DFT results

| compound | space group | case | theory | result | experimental value |
|---|---|---|---|---|---|
| GaCuSeS | I212121 | - | r²SCAN | mass per unit volume 5.04 g/cm³; ΔE vs. competing phases 8 meV per atom; crystal binding energy relative to isolated atoms 3.69 eV per atom | - |
| Cu4KS3 | P4/mmm | - | r²SCAN | mass per unit volume 4.68 g/cm³; ΔE vs. competing phases 3 meV per atom; crystal binding energy relative to isolated atoms 3.68 eV per atom; N(E_F) 0.42 per eV per atom | density = 4.565 g/cm³ (tetragonal, X-ray density) |
| PdSr15Ge16O48 | I4/mmm | NSP calculation | r²SCANh | mass per unit volume 6.40 g/cm³ | - |
| Gd2Pd2Cd | P4/mbm | - | r²SCAN | mass per unit volume 9.49 g/cm³; ΔE vs. competing phases -18 meV per atom; crystal binding energy relative to isolated atoms 4.23 eV per atom; N(E_F) 0.63 per eV per atom | - |
| Ga2MnF6 | C2/c | - | r²SCAN+U | mass per unit volume 3.81 g/cm³; ΔE vs. competing phases 30 meV per atom | - |
| PtAgPS2 | Cmc21 | - | r²SCAN | mass per unit volume 7.19 g/cm³; ΔE vs. competing phases 10 meV per atom; crystal binding energy relative to isolated atoms 4.01 eV per atom | - |
| CaB4 | Pnma | - | r²SCAN | mass per unit volume 2.81 g/cm³; ΔE vs. competing phases 79 meV per atom; crystal binding energy relative to isolated atoms 5.76 eV per atom; N(E_F) 0.01 per eV per atom | - |
| SnAlCuSe4 | I-4 | - | r²SCAN | mass per unit volume 4.95 g/cm³; ΔE vs. competing phases 4 meV per atom; crystal binding energy relative to isolated atoms 3.59 eV per atom | - |
| Al3Nb2Hf3 | P63/mcm | - | PBEsol | mass per unit volume 9.04 g/cm³; ΔE vs. competing phases 24 meV per atom; N(E_F) 0.79 per eV per atom | - |
| beta-iron tetraphosphide | C2/c | - | r²SCAN | mass per unit volume 4.12 g/cm³; ΔE vs. competing phases -69 meV per atom; crystal binding energy relative to isolated atoms 3.99 eV per atom | FeP4 (monoclinic, P21/c): density = 4.13 g/cm³ (298 K, X-ray density) |
| Tl6Hg | R-3 | - | r²SCAN+rVV10 | mass per unit volume 12.02 g/cm³; ΔE vs. competing phases 27 meV per atom; crystal binding energy relative to isolated atoms 2.10 eV per atom; N(E_F) 0.52 per eV per atom | - |
| BiAg3Te4 | R3m | - | r²SCAN+rVV10 | mass per unit volume 6.91 g/cm³; ΔE vs. competing phases 113 meV per atom; crystal binding energy relative to isolated atoms 2.77 eV per atom; N(E_F) 0.54 per eV per atom | - |
| Bi3Rb2 | Fmmm | - | r²SCAN+rVV10 | mass per unit volume 6.27 g/cm³; ΔE vs. competing phases 35 meV per atom; crystal binding energy relative to isolated atoms 2.24 eV per atom; N(E_F) 0.12 per eV per atom | - |
| Tl2GeTeO6 | R3 | - | r²SCAN+rVV10 | mass per unit volume 7.15 g/cm³; ΔE vs. competing phases -23 meV per atom; crystal binding energy relative to isolated atoms 4.17 eV per atom | - |
| Hg2In2Te | R-3m | - | r²SCAN+rVV10 | mass per unit volume 8.92 g/cm³; ΔE vs. competing phases 18 meV per atom; crystal binding energy relative to isolated atoms 2.01 eV per atom; N(E_F) 0.29 per eV per atom | - |
| YTa3N6 | P21/m | - | LDA | mass per unit volume 10.86 g/cm³; ΔE vs. competing phases 55 meV per atom | - |